{"formula": "Zn₄B₆O₁₂Te", "sg": "I4̄3m", "case": "electrons as charge carriers", "xc": "HSE06 with spin–orbit coupling", "thermoelectric power at 300 K and a carrier density of 1e+18 cm⁻³ [μV K⁻¹]": -387, "thermoelectric power at 300 K and a carrier density of 1e+19 cm⁻³ [μV K⁻¹]": -198, "thermoelectric power at 300 K and a carrier density of 1e+20 cm⁻³ [μV K⁻¹]": -61}